Calculated properties

- CdS0.75Te0.25/In0.5Ga0.5As on InP(110): HSE06 with spin–orbit coupling (remark: this method failed a lab check: barrier for electrons) CBO (In0.5Ga0.5As − CdS0.75Te0.25) -0.0944 eV
- film of face-centered cubic Au(110) on cubic SiGe(110): r2SCAN+rVV10 with HSE06 band edges (remark: this method failed a lab check: a barrier's change between two metals on one substrate) electron barrier height 0.762 eV, hole barrier height 0.246 eV
- In0.3125Ga0.6875P/GaAs on In0.3125Ga0.6875P(001): HSE06 with spin–orbit coupling CBO (GaAs − In0.3125Ga0.6875P) -0.230 eV, VBO (In0.3125Ga0.6875P − GaAs) -0.531 eV, calculated bandgap of In0.3125Ga0.6875P 2.14 eV, calculated bandgap of GaAs 1.38 eV
- Fm-3m Pt(100) on P43212 Cu2S(101): r2SCAN+rVV10 with HSE06 band edges (remark: this method failed a lab check: a barrier's change between two metals on one substrate) electron barrier height 0.701 eV, hole barrier height 0.616 eV
- film of hexagonal SrAg5(10-10) on tetragonal BaMoO4(101): r2SCAN+rVV10 with HSE06 band edges (remark: this method failed a lab check: a barrier's change between two metals on one substrate) electron barrier height 0.332 eV, hole barrier height 5.19 eV
- CuAl2-type Zr2Fe: r2SCAN heat of formation 0.0 eV/atom
- monoclinic TaON(100) covered by t-ZrO2(001): r2SCAN+rVV10 with HSE06 band edges VBO (ZrO2 − TaON) -1.76 eV, CBO (ZrO2 − TaON) 0.858 eV
- orthorhombic PtGe(001) on an A15 Nb3Te(100) substrate: r2SCAN+rVV10 work of separation 3.20 J m-2, shortest film–substrate distance 2.58 angstrom, contact potential difference V_CPD 1.02 eV